Simulation summary

Compound & Symmetry & Case & Theory & Remark & Result \\
\hline
gaseous GaH2(NHtBu) & - & name: (tert-butylamido)dihydridogallium & B2GP-PLYP-D3(BJ)//ωB97X-D3(BJ) & - & first vertical ionization energy 8.66 eV \\
reaction of Rh(CH$_{2}$CHCH$_{2}$)(CO)$_{2}$ with HCl to form RhCl(CO)$_{2}$ and CH$_{3}$CHCH$_{2}$ in the gas phase & - & - & PBE0-D3(BJ)//ωB97X-D3(BJ) & the same calculation in ωB97M-V missed its lab check on transition metals' reaction enthalpies & ΔH$_{r}$(T = 298 K) 29.4 kJ/mol \\
isolated neutral C–Fe diatomic system & - & energetically most favorable electronic state identified & scalar-relativistic r²SCAN & - & energy of the highest occupied orbital at an internuclear distance of 0.1 Å -4.01 eV; energy of the highest occupied orbital at an internuclear distance of 0.125 Å -3.96 eV; energy of the highest occupied orbital at an internuclear distance of 0.15 Å -3.90 eV; energy of the highest occupied orbital at an internuclear distance of 0.2 Å -3.67 eV; energy of the highest occupied orbital at an internuclear distance of 0.25 Å -3.80 eV; energy of the highest occupied orbital at an internuclear distance of 0.3 Å -3.83 eV \\
phosphorus replacing one host atom in the outermost plane of the palladium (111) surface & - & - & RPBE on rescaled rev-vdW-DF2 geometries & the same calculation in rev-vdW-DF2 missed its lab check on pure metals & energy change on replacing one palladium atom with phosphorus drawn from gaseous PH$_{3}$ less 3/2 H$_{2}$, the removed atom going to solid palladium -1.46 eV; segregation energy relative to the equivalent site 4.5 Å below the surface (negative if this site is favored) -0.65 eV \\
Pbcn ZrO$_{2}$ (100) slab in vacuum (4 cation layers) & - & indices based on a 5.0 × 5.6 × 5.2 Å unit cell, bare surfaces & r²SCAN+rVV10 & not checked against measurements; the Pbcn crystal isn't quite a minimum; the film left that phase as it relaxed, and what it became depends on the search & mean metal–ligand bond distance ⟨d⟩ in metal layer 1 numbered from the surface and averaged over the two faces 2.087 angstrom; mean metal–ligand bond distance ⟨d⟩ in metal layer 2 numbered from the surface and averaged over the two faces 2.144 angstrom \\
isolated neutral Pd–Lu diatomic system & - & lowest electronic state found, relative to the separated-atom limit & scalar-relativistic LDA & not checked against measurements & V(r = 0.35 Å) 10799.3 eV; V(r = 0.4 Å) 7370.0 eV; V(r = 0.45 Å) 5120.9 eV; V(r = 0.5 Å) 3587.0 eV; V(r = 0.6 Å) 1895.2 eV; V(r = 0.7 Å) 1071.3 eV \\
gas-phase dissociative ionization e⁻ + Ta(NtBu)Cl → Ta(NtBu) + Cl⁺ + 2 e⁻ & - & - & B2GP-PLYP-D3(BJ)//ωB97X-D3(BJ) & not checked against measurements & thermodynamic threshold (T = 0 K) 17.40 eV \\
polar orthorhombic (Pca21) HfO2 with Sn on 3.12% of the cation sites and uncompensated vacancies on 1.56% of the O sites & - & stress-free, one quasi-random Hf31SnO63 cell, uniform polarization reversal with the polar and spacer layers swapping roles & r²SCAN+rVV10 & - & anion switching displacement relative to the cations (mean) 0.555 angstrom; effective charge of an anion over its travel -1.95 e \\
SiH$_{2}$F* on tetragonal MoSi$_{2}$(110) (Mo/Si termination) & - & - & rev-vdW-DF2 & - & q$_{Bader}$(ads) -0.28 e; work function shift on adsorption at 1 adsorbate per 1.25 nm² 0.29 eV; highest harmonic vibrational frequency of the adsorbate 2147 cm-1 \\
baddeleyite-type HfO$_{2}$ & - & Ni at the Hf position (NiHf), spin magnetic moments of 1 and 2 μB in charge states +1 and 0, respectively & HSE06 & the same atoms are lower as another defect; the spin is unsure; such energies were too low in their lab check & E$_{em}$ for electron capture at q = +1 (vertical, if radiative) 3.90 eV \\
AlN (wurtzite), Gd content 16.7% of cation sites & - & +2% biaxially strained (0001) film, disorder represented by a single Al$_{40}$Gd$_{8}$N$_{48}$ SQS, concerted polarization flip through the flat-layered hexagonal structure & r2SCAN & - & spontaneous polarisation along c, taken as half the switched charge 111.5 μC/cm2 \\
gas-phase reaction [Li(NEtMe)]2 → 2 Li(NEtMe) & - & - & ωB97M-V//PBE0-D3(BJ) & not checked against measurements & ΔH_298K of dissociation 223.4 kJ/mol; Gibbs free energy of reaction at 298 K and 1 bar 169 kJ/mol; Gibbs free energy of reaction at 500 K and 1 bar 129 kJ/mol; Gibbs free energy of reaction at 700 K and 1 bar 90 kJ/mol \\
α-cristobalite SiO2(101) with 4.9 single silanols per nm² & - & surface O atom (bonded to Si, and to In of the adsorbate; accepting an H bond from O; 0.4 Å below the adsorbate-free surface's top heavy atom) beside the adsorbed product of the step O-H* + InMe3 → O-InMe2* + CH4, coverage 0.61 per nm² & r²SCAN on r²SCAN+rVV10 geometries & the product may have lower forms & Bader atomic charge q(O) in the electronic ground state -1.52 e; atoms-in-molecules (AIM) charge on O with the core vacancy present and its charge counted -0.86 e \\
4H-SiC (P63mc) with Te on 1.56% of the Si sites (7.6×10²⁰ cm⁻³) & - & periodic array of neutral dopants, site beside 4 C (hexagonal), at the undoped r2SCAN lattice, site symmetry 3m, no spin-orbit coupling & LAK on r²SCAN geometries & not checked against measurements; another form is close in energy, and other methods may prefer it & doping-induced valence band edge shift (aligned at the host cores) -0.028 eV; spectral weight P$_{Km}$(k) of the valence band edge state 99 %; tellurium character of the valence band edge 0.5 %; shift of the conduction band minimum on doping, referenced to the host atomic cores -0.022 eV; Bloch character retained by the conduction band edge 84 %; Te character of the CBM 3.8 % \\
Si(CH$_{3}$)$_{2}$(OH)–OSiH$_{3}$ + H$_{3}$O⁺(aq) (Si–O acid hydrolysis, low-k OSG cluster model) & - & 3 additional explicit H₂O, etchant at 1 mol L⁻¹, associative reaction path & r²SCAN-D4/SMD//B3LYP-D4 & this method missed its lab check; probably too high, as the hydronium must stay beside the bond & ΔG$_{RC}$ relative to isolated reactants (T = 25 °C) 25.8 kJ/mol; first transition-state free energy with respect to infinitely separated reactants (silicon–oxygen bond formation and hydrogen transfer, 25 °C) 100.5 kJ/mol; ΔG$_{IM}$ relative to the sum of the isolated reactants (adduct intermediate, T = 25 °C) 95.1 kJ/mol; relative Gibbs energy of TS2 (Si-O cleavage and H transfer, 25 °C, separated reactants = 0) 100.5 kJ/mol; relative Gibbs energy of the post-reaction complex (25 °C, separated reactants as zero) 42.4 kJ/mol \\
H atom transfer from adsorbed CH$_{2}$OH to the Si-terminated CoSi$_{2}$(111) surface, leaving HCHO* & - & - & rev-vdW-DF2 & this method missed its lab check & barrier height from the adsorbed reactant to the transition state 0.77 eV \\
amorphous gallium-zinc oxide (5:1 Ga:Zn) & - & Ga atom (bonded to 5 O; 2.54 Å from the defect) at interstitial H (charge +1; as a hydroxyl; nearest metals Ga at 2.5 Å, Ga at 2.5 Å, Zn at 2.6 Å, Zn at 2.9 Å and Ga at 3.1 Å) & LAK on r²SCAN geometries & such values missed their lab check; a learned potential made the glass & gallium-71 quadrupolar coupling C_Q 10.0 MHz \\
polar orthorhombic (Pca21) HfO2 with Sr on 3.12% of the cation sites and compensating vacancies on 1.56% of the O sites & - & (001) film at +1% biaxial strain, one quasi-random Hf31SrO63 cell, lowest unconstrained path found for polarization reversal in 32 formula units & LDA & not checked against measurements & barrier height for polarization switching 33.7 meV per formula unit \\
a Si dangling bond (backed by three C) with added F near the interface of SiO2 on 4H-SiC(11-20) & - & 0.8 Å into the 4H-SiC from interface 1 & HSE06 & one site in one model; shallow levels aren't counted; a lower structure may be missing & most stable defect charge state at the valence-band edge of 4H-SiC 2 e; q at E$_{F}$ = E$_{CBM}$ (4H-SiC) 0.00 e \\
surface reaction Ta(N(CH$_{3}$)$_{2}$)(NH)(ads) → Ta(NH)(ads) + N(CH$_{3}$)$_{2}$(ads) on N-terminated ε-TaN(10$\bar{1}$1) & - & - & optB88-vdW//rev-vdW-DF2 & this method puts whole depositions too far uphill & ΔE$_{rxn}$ (species adsorbed separately) 0.12 eV \\
amorphous phase of In-Ga-Zn-O with 4:1:1 cation stoichiometry & - & In atom (bonded to 5 O; 2.74 Å from the defect) at interstitial H (charge -1; as a hydroxyl; nearest metals Ga at 2.3 Å, In at 2.4 Å, In at 2.6 Å, Zn at 2.7 Å and In at 2.7 Å) & LAK on r²SCAN geometries & such values missed their lab check, which had only other elements; a learned potential made the glass; metals trap two of the electrons, and in HSE06 such forms are almost never as stable as charge +1 & ¹¹⁵In quadrupolar coupling constant C_Q -200 MHz \\
chlorine atom adsorbed on the clean (100) facet of TiN & - & adsorbate surface density 0.86 × 10¹⁸ m⁻² & r²SCAN+rVV10 & - & minimum Cl-Ti distance between adsorbate Cl and surface Ti 2.35 angstrom \\
ZrSi & Cmcm & interstitial Cl & PBEsol + defect scattering theory & not checked against measurements & isotropic average of the dilute-limit defect resistivity per at.% 29.4 μΩ cm per at.% \\
CCHO(ads) → CCO(ads) + H(ads) on the Ir(211) surface & - & - & r²SCAN+rVV10//rev-vdW-DF2 & the same calculation in rev-vdW-DF2 missed its lab check & barrier height from the adsorbed reactant to the transition state 0.78 eV \\
amorphous indium-zinc oxide (5:1 In:Zn) & - & In atom (bonded to 5 O; 3.23 Å from the defect) at an O vacancy holding two H (charge +2; as one H on metal and a hydroxyl; the missing O was bonded to 3 In; nearest metals In at 2.1 Å, In at 2.1 Å, In at 2.3 Å, In at 3.4 Å and In at 3.6 Å) & r2SCAN & not checked against measurements; a learned potential made the glass; includes a lasting rearrangement of the glass; without the cell's charged background, about 0.2 eV higher per unit of positive charge; with the core hole its sign may differ & initial-state ΔBE(In 1s) vs. the In mean in the defect-free film -0.04 eV; initial-state contribution to the In 1s binding energy shift, referenced to the same atom with no defect present 0.10 eV \\
amorphous phase of In-Ga-Zn-O with 1:2:1 cation stoichiometry & - & Ga atom (bonded to 5 O; 3.94 Å from the defect) at interstitial H (charge -1; as H on metal; nearest metals Zn at 1.7 Å, In at 2.0 Å, In at 2.6 Å, Zn at 3.0 Å and Ga at 3.1 Å) & r2SCAN & such values missed their lab check; a learned potential made the glass; usually not the lowest form at this charge & gallium-71 quadrupolar coupling C_Q -24.6 MHz; η (EFG) 0.68 \\
gaseous GaH(AsH3) & - & name: (arsine)hydridogallium & ωB97M-V//ωB97X-D3(BJ) & - & multiplicity of the electronic ground state 1 \\
gas-phase reaction GaBr3(NH3) → GaBr3 + NH3 & - & - & a collision-limit estimate on ωB97M(2)//PBE0-D3(BJ) & not checked against measurements & log10 of the upper limit to the high-pressure-limit rate constant (s⁻¹) at 200 °C 3.8; log10 of the upper limit to the high-pressure-limit rate constant (s⁻¹) at 300 °C 6.1; log10 of the upper limit to the high-pressure-limit rate constant (s⁻¹) at 400 °C 7.7 \\
adsorbed AlH$_{3}$ on Ni(111) & - & - & detailed balance with unit sticking on RPBE//rev-vdW-DF2 & the same calculation in rev-vdW-DF2 missed its lab check on binding energies & common logarithm of the desorption rate coefficient k$_{des}$ in s⁻¹ at 200 °C -1.3; common logarithm of the desorption rate coefficient k$_{des}$ in s⁻¹ at 300 °C 1.8; common logarithm of the desorption rate coefficient k$_{des}$ in s⁻¹ at 400 °C 3.9 \\
amorphous phase of In-Ga-Zn-O with 1:3:2 cation stoichiometry & - & In atom (with a share of the trapped electrons; neighbours O at 2.12, 2.15 and 2.23 Å; nearest metal Ga at 2.67 Å; 1.44 Å from the defect) at an O vacancy (charge 0; the missing O was bonded to 2 In, 1 Ga and 1 Zn; nearest metals In at 1.4 Å, Ga at 1.6 Å, In at 2.5 Å, Zn at 2.6 Å and Ga at 3.7 Å) & HSE06 on r²SCAN geometries & such values missed their lab check, which had only other elements; a learned potential made the glass; the sign means little, as η is near 1 & ¹¹⁵In quadrupolar coupling constant C_Q 334 MHz; η (EFG) 0.98 \\
solid Cu(hfac)2 & - & 1 formula unit per primitive cell of the P$\bar{1}$ molecular crystal & rev-vdW-DF2 & this method missed its lab check on differences between like compounds; probably too high, as the crystal has no thermal expansion or disorder; a very soft mode may overstate the entropy and pressure & entropy of sublimation at 298 K and 1 bar 270 J/(mol K) \\
bare surface of amorphous InGaZnO$_{4}$ & - & reaction BCl3 → BCl2* + Cl* (dissociative adsorption), in-plane supercell area of 1.16 nm² & rev-vdW-DF2//r²SCAN+rVV10 & not checked against measurements; one patch of a glass that a learned potential made & reaction energy relative to the separated reactants -2.75 eV; reaction energy (from the separated reactants to the product, at the best site found) -2.90 eV \\